First-principles data

| Formula | Space group | System | Method | Remark | Result | experimental value |
|---|---|---|---|---|---|---|
| BaMgF$_4$ (0 1 0) surface | Cmc2$_1$ | 14.6 Å thick layer | DFT-PBEsol | - | surface energy 0.32 J/m² | - |
| NiAu2 | I4/mmm | Ag substituting for Au, 1 in 18 | r²SCAN+rVV10 | - | density of states within about 0.4 eV of the Fermi level 1.139 states/eV per atom | - |
| hcp Ag | P63/mmc | Li substituting for Ag, 2.78% Li | DFT-r2SCAN | - | density of states within about 0.4 eV of the Fermi level 0.265 states/eV per atom | - |
| Ag$_2$NiO$_2$ | R$\bar{3}$m | N$_{O}$ center, 25% N doping | DFT-PBEsol | - | density of states within about 0.4 eV of the Fermi level 0.339 states/eV per atom; spin polarisation near the Fermi level 24.34 %; net spin moment of the cell 0.477 μB; largest spin moment on one atom 0.347 μB | - |
| BaIr$_2$Sn$_2$ (1 0 0) surface | I4/mmm | 4.4 Å thick layer | DFT-r2SCAN | - | calculated band gap 0.00 eV | - |
| ordered In$_{0.25}$Ga$_{0.75}$Se | - | Va$_{In}^{0}$ center in a sheet, 32 atoms per supercell | DFT-HSE06 | doubtful | ionization potential 6.16 eV | - |
| In$_3$BiSe | P2$_1$/m | - | DFT-PBEsol | - | lowest optical phonon at the zone centre (negative if imaginary) 20.19 cm⁻¹ | - |
| ZrTi4Se10 | P-3m1 | neutral Ti vacancy (site 2 of 2), 45-atom cell | HSE06+D3(BJ) | - | density of states within about 0.4 eV of the Fermi level 0.203 states/eV per atom | - |
| NbS2Br2 | C2/m | sheet, 2 layers | rVV10 | - | electron affinity 4.28 eV | - |
| PbCd$_3$S$_4$ | Cm | - | DFT-r2SCAN | - | calculated widest gap near the Fermi level 1.723 eV; calculated gap between filled and empty levels 1.723 eV | - |
| PuIr$_2$ | Fd$\bar{3}$m | Ta$_{Pu}$ center, 1/8 substitution | DFT-PBEsol | doubtful | density of states within about 0.4 eV of the Fermi level 2.024 states/eV per atom; spin polarisation near the Fermi level 63.94 %; net spin moment of the cell 33.45 μB | - |
| CrNbCN | R3m | - | HSE12s | - | net moment 0.50 μB per atom | - |
| MnSnIn$_4$S$_8$ | R3m | Va$_{In}^{0}$ center (6-fold site), 28-atom cell, chemical potentials of the pure elements | DFT (LDA) | not the ground state; doubtful: it includes the strain energy of another functional's geometry | defect formation energy 2.53 eV | - |
| TiNbZn4 | F-43m | - | rVV10 | - | density of states within about 0.4 eV of the Fermi level 0.983 states/eV per atom | - |
| BaO | P4$_2$/mnm | La$_{Ba}$ center, 1/16 substitution | DD-RSH-CAM | - | calculated widest gap near the Fermi level 3.074 eV; largest spin moment on one atom 0.014 μB | undoped BaO (Fm-3m): band gap 3.9 eV |
| CaCu4P2 | P42/mnm | (001) surface, 3.7 Å film | PET-OMAD-S (machine-learned potential) | - | surface energy 1.17 J/m² | - |
| MnAu$_2$Sn$_6$ (0 0 1) surface | Immm | 7.1 Å thick layer | optB88-vdW | doubtful: it includes the strain energy of another functional's geometry | surface energy 0.59 J/m² | - |
| LaNiCuGa (11$\bar{2}$0) surface | R3m | 10.5 Å thick layer | MS-B86bl | doubtful: it includes the strain energy of another functional's geometry | surface energy 1.24 J/m² | - |
| BaSc$_4$Al$_5$ | P4/mmm | Sn$_{Al}$ center (site 3 of 3), 1/20 substitution | DFT-PBEsol | - | substitution energy -0.14 eV | - |
| Y$_8$Si$_5$As | I$\bar{4}$ | As$_{Si}^{0}$ center (site 1 of 2), 28-atom cell, chemical potentials of the pure elements | PET-MAD-S 1.6 (machine-learned potential) | - | defect formation energy -1.67 eV | - |
| LaScO$_3$ (11$\bar{2}$0) surface | P$\bar{6}$m2 | 11.9 Å thick layer | mBEEF | doubtful: it includes the strain energy of another functional's geometry | surface energy 1.60 J/m² | - |
| CoNi$_2$Cu | R$\bar{3}$m | - | DFT-PBEsol | - | density of states within about 0.2 eV of the Fermi level 1.063 states/eV per atom; mean Fermi velocity 3.156 10⁵ m/s; spin polarisation near the Fermi level -66.94 %; shear modulus (Hill average) 97.63 GPa; Young's modulus (Hill average) 254.4 GPa; elastic constant C11 384.3 GPa | - |
| SrFeCoSi2 | I-4m2 | - | PBEsol+SOC | - | calculated band gap 0.00 eV | - |
| Zr$_2$PtS$_6$ | C2/m | - | rev-vdW-DF2 | - | mean electron mass 1.00 electron masses | - |